Calculations on MgZr2N3 (space group C2/m) with r2SCAN yield a bulk modulus B of 220 GPa.
Calculations on Hf$_2$Te$_3$ (space group R3m, rhombohedral) with r2SCAN+rVV10 yield a bulk modulus B of 34 GPa.
With r2SCAN, we obtain for MgZnNBr (space group Pna2$_1$, orthorhombic) a calculated density of 3.98 g/cm^3, an E$_{compound}$ − E$_{competing}$ phases of 30 meV per atom and an E$_{coh}$ of 3.20 eV/atom.
With PBEsol, we obtain for Mg4PdCu (space group I422) a minimum eigenvalue of the electron-phonon resistivity tensor ρ$_e$-ph at 300 K of 5.43 μΩ-cm, a resistivity anisotropy ρ$_{max}$/ρ$_{min}$ of 1.36, a phonon-limited electrical resistivity at 77 K from the Ziman formula of 0.91 μΩ-cm, a phonon-limited temperature coefficient of resistivity α (300 K) of 0.366 % per K, a Drude scattering time τ at 300 K of 18.4 fs and a plasma frequency (PBEsol) of 6.69 eV.
With HSE06, we obtain for LuHfTaO$_3$ (space group P-6, hexagonal) a calculated direct gap E$_g$^dir of 0.68 eV.
Calculations on MnTi2O5 (space group P-1) with Meep, on r2SCAN+U with the gap of HSE06 yield a WGP extinction ratio at 193 nm of 44.3 dB and a wire grid polarizer transmission (193 nm) of 27 %.
With r2SCAN, we obtain for NbWGeSi3 (space group P4mm) a formation enthalpy of -0.29 eV/atom.
Calculations on the (0001) surface plane of NbSe$_2$ (space group P6$_3$/mmc, hexagonal) with PBEsol yield a surface energy γ of 0.09 J/m^2.
Calculations on NiPtS$_2$ (space group P4$_2$/m, tetragonal) with r2SCAN yield a mean atomic volume of 15.9 Å3/atom.
Calculations on the (211) surface plane of Zr$_6$PbTe (space group Pm-3, cubic) with r2SCAN+rVV10 yield an electron work function of 3.54 eV.
With r2SCAN+U, we obtain for FeAl(BO3)2 (space group R-3) a magnetic moment per atom of 0.00 μ_B/atom.
Calculations on ErCl$_3$ (space group I4/m, tetragonal) with r2SCAN+rVV10 yield a mean atomic volume of 32.5 Å3/atom.